Calculated properties

Calculations on an O atom (bonded to 1 In and 3 Zn; 3.35 Å from the defect) at interstitial H (charge +1; as a hydroxyl; nearest metals Ga at 2.3 Å, Zn at 2.5 Å, In at 2.6 Å, Ga at 2.8 Å and Zn at 3.4 Å) in a-InGaZnO4 at a low density of 5.24 g/cm³ with LAK on r2SCAN geometries (remark: such values missed their lab check; a learned potential made the glass; includes a lasting rearrangement of the glass) yield an oxygen-17 quadrupolar coupling C_Q of -3.30 MHz.